First-principles data

monoclinic Ge$_{2}$SiF$_{8}$ in C2/m, monoclinic
functional: r²SCAN+rVV10
volume: 13 Å^3/atom